DFT results

crystal & symmetry & method & remark & formation energy referenced to the Fm$\bar{3}$m phases of LiF and LiCl [meV atom⁻¹] \\
\hline
Li4Cl3F & Pm-3m & AM05 & doubtful: it includes the strain energy of another functional's geometry & 105.6 \\